First-principles data

Calculations on the recoil ejection of Cl from the surface of initially bare cubic TaN(100), then modified (N replaced by 3 Cl: 2.6 per nm²) (outward normal impulse on an outermost chlorine atom bound to 1 surface tantalum atom, 0.77 nm² simulation cell at 0 K) with r2SCAN molecular dynamics (remark: not checked against measurements; r2SCAN probably overstates the slab's magnetism) yield an estimated outward kinetic energy of the ejected Cl atom after a recoil of 4.493 eV of 0.16 eV and an estimated outward kinetic energy of the ejected Cl atom after a recoil of 6.445 eV of 2.06 eV.